DFT results

Calculations on the etch step (*Ge)2(*GeI)GeI + HI(g) → (*Ge)(*GeI)GeI2 + *GeH (HI breaking the Ge-Ge back bond) on (2×1) Ge(100) with one iodine atom chemisorbed on each atom of the surface dimers (A_cell = 1.28 nm²) with r2SCAN+rVV10 yield a product Ge-I bond length (new bond) of 2.57 angstrom and a product Ge-H bond length (new bond) of 1.55 angstrom.